r2SCAN gives Sc2Ag4Zn5 (Fmmm) a nearest-neighbour Zn–Zn distance of 2.53 Å, a nearest-neighbour Ag–Zn distance of 2.59 Å and a nearest-neighbour Sc–Ag distance of 2.97 Å.